## Ca₂SnO₄ (calcium orthostannate) [Pbam], +1.5% biaxial strain in the (010) plane
PET-MAD-S 1.6 (machine-learned potential) results
energy relative to the unstrained structure: 3.897 meV/atom
half-trace of the in-plane stress tensor (compression negative): 3.150 GPa

## Ta₂Ni₅Pd₅ [Pmmm], -3% uniaxial strain along [010], other dimensions held
PET-OMat-S (machine-learned potential) results
energy relative to the unstrained structure: 11.00 meV/atom
uniaxial stress σ (positive in tension): -8.785 GPa

## Mg₂GeO₄ (magnesium orthogermanate) [I4̄2d], -3% biaxial strain in the (001) plane
rigid-ion Morse (force field) results
energy relative to the unstrained structure: 2.098 meV/atom
half-trace of the in-plane stress tensor (compression negative): -0.622 GPa

## CaMgPd₂Si₂ [P3̄m1], +1% uniaxial strain along [11-20]
PET-OMAD-S (machine-learned potential) results
energy relative to the unstrained structure: 0.950 meV/atom
uniaxial stress σ (positive in tension): 1.675 GPa

## Pt2Al3 [P-3m1], -2.4% uniaxial strain along [0001]
HSE06 results
remark: doubtful
energy relative to the unstrained structure: 8.439 meV/atom

## ordered Cd₀.₂₅Hg₀.₇₅S₀.₅Te₀.₅ [R3m], -2% uniaxial strain along [1-100]
r2SCAN results
energy relative to the unstrained structure: 1.372 meV/atom
uniaxial stress σ (positive in tension): -0.731 GPa

## wurtzite GaAs [P63mc], +5.4% shear strain between [0001] and [1-100]
PET-OMAD-S (machine-learned potential) results
energy relative to the unstrained structure: 6.451 meV/atom
σ_shear: 1.687 GPa

## C₇H₆FN₃O₄S₂ [P1], +2.4% biaxial strain in the (001) plane
rVV10 results
energy relative to the unstrained structure: 0.500 meV/atom
half-trace of the in-plane stress tensor (compression negative): 0.373 GPa

## H-type lanthanum disilicate [P1̄], +1.5% uniaxial strain along [010], other dimensions held
PET-MAD-S 1.6 (machine-learned potential) results
energy relative to the unstrained structure: 1.506 meV/atom
uniaxial stress σ (positive in tension): 2.374 GPa

## cubic antiperovskite Ca₃GeO [Pm3̄m], +1% biaxial strain in the (001) plane
WC results
energy relative to the unstrained structure: 1.758 meV/atom
half-trace of the in-plane stress tensor (compression negative): 1.401 GPa

## double perovskite Ba2YSbO6 [Fm-3m], +4.5% shear strain between [110] and [001]
r2SCAN results
energy relative to the unstrained structure: 7.262 meV/atom
σ_shear: 3.450 GPa

## V₂WO₈ [Cmm2], -1% biaxial strain in the (001) plane
MACE-MPA-0 (machine-learned potential) results
energy relative to the unstrained structure: 2.920 meV/atom
half-trace of the in-plane stress tensor (compression negative): -3.372 GPa

## YSn₂ [Cmcm], +1.2% biaxial strain in the (001) plane
PET-MAD-S 1.6 (machine-learned potential) results
energy relative to the unstrained structure: 2.176 meV/atom
half-trace of the in-plane stress tensor (compression negative): 1.100 GPa

## OsGaO4 [P21/c], -1% biaxial strain in the (100) plane
PET-MAD-S 1.6 (machine-learned potential) results
energy relative to the unstrained structure: 2.686 meV/atom
half-trace of the in-plane stress tensor (compression negative): -4.253 GPa

## Ba₂TiSnO₆ [P4/mmm], +3.6% shear strain between [001] and [110]
rigid-ion Morse (force field) results
energy relative to the unstrained structure: 6.070 meV/atom
σ_shear: 4.031 GPa

## Ga₂S₃ (gallium sesquisulfide) [Cm], +0.8% uniaxial strain along [001]
MACE-MPA-0 (machine-learned potential) results
energy relative to the unstrained structure: 0.169 meV/atom
uniaxial stress σ (positive in tension): 0.266 GPa